Calculated properties

PBEsol on HSE06 geometries run on 4H-SiC in P63mc, Be on Si's site next to Ga on Si's site, 4H polytype, charge 0, spin 1/2, on the hexagonal site of Si and the hexagonal site of Si, about C1 symmetry, nucleus: Si with 4 C at 1.86 to 1.90 Å, 1.86 Å from the atom with the most spin (remark: not fully relaxed; probably depends on the cell's size) finished: spin density integrated over the atom's Voronoi cell = 0.002 electrons